Calculated properties

We ran PBEsol on CoSi2 on Si, type B, 1/3 P in plane 1, doped to 3 × 10²⁰ cm⁻³ and found that its separation work is 2.63 J/m² and its E_F depth into the slab bands is 0.00 eV.
When HfN on 2.2 nm HfO2 and 0.5 nm SiO2, oxygen plane with 2 C and 1 N, second plane with 3 C and 1 vacant is calculated with PBEsol rigid separation, the separation work is 8.74 J/m².
When the TiN/HfO2 (2.1 nm)/SiO2 (0.5 nm) stack with 1 Y in the cap plane, 3 N in the O plane and 4 Hf in the contact plane is calculated with PBE, the separation work is 7.98 J/m².
We ran PBE on W Σ5(310) with B and found that its separation work is 5.75 J/m², its GB embrittlement potency is -0.760 eV per solute, its segregation energy E_seg of the most weakly bound solute atom is -4.33 eV and its GB expansion is 0.408 angstrom.